Computed values

[r2SCAN] MgAg5Zn4 (P4/mmm): E_form = -0.07 eV per atom